Computed values

According to DFT (r2SCAN), InGaZnO4:Mg (R3m, 11.1% substitution on the Zn site, [Mg] = 1.4×10²¹ cm⁻³) (crystal with Ga and Zn in separate layers, periodic array of neutral dopants, at the undoped r2SCAN lattice, site symmetry m) (remark: not checked against measurements; the cell's shape limits the site symmetry) has a mean radius R1 of the first coordination shell of Mg of 1.989 angstrom, a shortest bond length around Mg of 1.985 angstrom, a longest bond length around Mg of 1.997 angstrom, an off-centre displacement of magnesium of 0.08 angstrom and an average bond length of the replaced host atom before doping of 1.987 angstrom. At the PBEsol on r²SCAN+rVV10 geometries level, a shorted TiC/BaTiO3/TiC ferroelectric capacitor (tetragonal P4mm film, all layers (001)-oriented) (16 cation planes thick, ending in TiO2 below and BaO above, rock-salt TiC strained to fit the film, abrupt single-domain model, at the bottom electrode) (remark: the same calculation in r2SCAN+rVV10 missed its lab check; the electrode is strained by up to 8.2%; a band edge may be pinned at the Fermi level; sensitive to the k-mesh; carriers spilled into the film in r2SCAN+rVV10, so barriers and fields reflect a pinned band edge, not the interface; includes any change in the interface's bonding) shows an n-type Schottky barrier for P away from the electrode relative to P toward it of 0.80 eV. According to optB88-vdW//rev-vdW-DF2, adsorbed SiF on the (321) surface of molybdenum (1.11 nm² of surface per periodic cell) has an adlayer formation energy per adsorbate at 11.7 nm⁻², from HF(g), SiH4(g) and H2(g) of -2.32 eV. According to HSE06-D3(BJ)//r²SCAN+rVV10, the reaction Cu(py)* + 2 Cl* → Cu vacancy + CuCl2(py)(g) (py = pyridine) at a top Cu atom (originally bonded to 4 Cl) on CuCl2(001) (1.67 nm² cell) (remark: not checked against measurements; a lower magnetic state may exist; a state may be metastable; its electronic state is in doubt) has an etch product desorption energy of 2.42 eV.